3-atom Ru nanocluster on OH- and H-functionalized Si(100)-(2×1) (one of each per dimer, all OH along one edge of the row), energetically lowest form found, including reactive binding to the surface by DFT (PBEsol) (remark: the same calculation in r2SCAN+rVV10 missed its lab check; an atom lies within the surface; it reacts with the surface, and a lower structure may well be missing) → binding energy per atom relative to isolated adatoms (positive = bound) 0.34 eV, per-atom energy with the bulk metal as zero 1.00 eV, E_bind per atom, free-atom reference (positive = stable) 6.77 eV
a 2-atom Co cluster on bare NiAl(110), lowest form found, unreacted with the surface by RPBE (remark: the same calculation in r2SCAN+rVV10 missed its lab check) → binding energy per atom relative to isolated adatoms (positive = bound) 0.07 eV, ΔE for detaching one adatom to infinite separation on the surface 0.14 eV, per-atom energy with the bulk metal as zero 1.33 eV, E_bind per atom, free-atom reference (positive = stable) 3.02 eV
5-atom Ir cluster on the TiN(111) surface terminated with a monolayer of O substituting for the next N layer, most stable structure located, not reacted with the substrate by RPBE (remark: the same calculation in r2SCAN+rVV10 missed its lab check; rests on an intact structure that is metastable against reacting with the surface; a cluster changed between flat and heaped in this method; an idealized termination) → binding energy per atom relative to isolated adatoms (positive = bound) 2.82 eV, ΔE for detaching one adatom to infinite separation on the surface 3.21 eV, per-atom energy with the bulk metal as zero 2.81 eV, E_bind per atom, free-atom reference (positive = stable) 3.72 eV
W4 cluster adsorbed on monolayer WSe2, most stable structure located, not reacted with the substrate by DFT (PBEsol) (remark: the same calculation in r2SCAN+rVV10 missed its lab check; rests on an intact structure that is metastable against reacting with the surface) → binding energy per atom relative to isolated adatoms (positive = bound) 3.62 eV, ΔE for detaching one adatom to infinite separation on the surface 5.73 eV, fragmentation energy into adsorbed clusters of 2 and 2 atoms 6.50 eV
cluster of 4 Ag atoms on the clean (100) surface of distorted cubic TaN, most stable structure located, not reacted with the substrate by DFT (PBEsol) (remark: the same calculation in r2SCAN+rVV10 missed its lab check; a soft, vacancy-free slab, unlike the real crystal) → binding energy per atom relative to isolated adatoms (positive = bound) 0.43 eV, ΔE for detaching one adatom to infinite separation on the surface 0.77 eV, per-atom energy with the bulk metal as zero 0.73 eV, E_bind per atom, free-atom reference (positive = stable) 2.36 eV, fragmentation energy into adsorbed clusters of 2 and 2 atoms 0.92 eV
a 3-atom Rh cluster on Ti(0001), lowest form found, unreacted with the surface by RPBE (remark: the same calculation in r2SCAN+rVV10 missed its lab check; the slab's magnetism may be an artefact) → binding energy per atom relative to isolated adatoms (positive = bound) -0.04 eV, ΔE for detaching one adatom to infinite separation on the surface -0.09 eV, per-atom energy with the bulk metal as zero -1.13 eV, E_bind per atom, free-atom reference (positive = stable) 6.12 eV
Rh_3 on bare Ge(100)-p(2×2) featuring buckled surface dimers, no passivation, energetically lowest form found, including reactive binding to the surface by DFT (PBEsol) (remark: the same calculation in r2SCAN+rVV10 missed its lab check; an atom lies within the surface; may include a change of the surface itself; it reacts with the surface, and a lower structure may well be missing) → binding energy per atom relative to isolated adatoms (positive = bound) 0.70 eV
Cu_6 adsorbed on pristine β-Si3N4(0001), most stable structure located, not reacted with the substrate by HSE06+D3(BJ)//r²SCAN+rVV10 (remark: the same calculation in r2SCAN+rVV10 missed its lab check; the surface is metastable, as it has a lower form) → binding energy per atom relative to isolated adatoms (positive = bound) 0.21 eV, E_bind per atom, free-atom reference (positive = stable) 3.42 eV, fragmentation energy into adsorbed clusters of 4 and 2 atoms 0.50 eV